[GGA-PBEsol] SnSi4Ge5 [Cm], B dopant on a Si site (site 1 of 4), 1 in 12: lattice constant a = 13.10 Å, lattice constant b = 3.937 Å, lattice constant c = 9.695 Å, mean distance from the doped site to its 4 nearest neighbours = 2.123 Å, change in volume per atom = -2.917 %
[SevenNet-l3i5 (machine-learned potential)] C15 Pd2Ca [Fd-3m], neutral Pd-site vacancy, 24-atom cell, Pd-rich: formation energy = 1.55 eV
[PBE+D3(BJ)] MoWS4 [P-6m2], Fe dopant on a Mo site, 1 in 4 (remark: doubtful): net spin moment of the cell = 2.003 μB
[B3LYP] willemite-II Si3N4 [I-43d]: calculated widest gap near the Fermi level = 6.042 eV, calculated gap between filled and empty levels = 6.042 eV; vs measured: Si3N4 (amorphous): band gap 5.0 eV (298 K)